r²SCAN+rVV10 with dielectric-dependent hybrid r²SCAN band edges predicts that tetragonal cadmium tin phosphide (110) grown on tetragonal AlGaAs2(112) [zincblende (110)], lattice match 3 (remark: not checked against measurements) has a hole barrier from CdSnP2 into AlGaAs2 of -0.02 eV and an electron barrier from AlGaAs2 into CdSnP2 of -0.59 eV.
r²SCAN+rVV10 with HSE06 band edges gives trigonal CaCd2As2(0001) grown on fergusonite praseodymium niobate (010) (remark: 4f levels left out) a hole barrier from CaCd2As2 into PrNbO4 of 4.28 eV and an electron barrier from PrNbO4 into CaCd2As2 of -0.05 eV.